{"formula": "ZnTeO4", "sg": "P2/c", "xc": "HSE06 hybrid DFT", "lattice parameter along the a axis [Å]": 4.721, "b lattice parameter [Å]": 5.676, "c [Å]": 5.037, "ρ [g/cm3]": 6.343, "mean NN distance [Å]": 1.907, "interaxial angle β in the conventional cell [°]": 94.67}